According to r²SCAN+rVV10, Mo(110) [Im3̄m]/MgCl₂(0001) [P3̄m1] has a minimum distance across the interface d_min of 3.29 Å and a dipole potential step across the interface of 1.01 eV.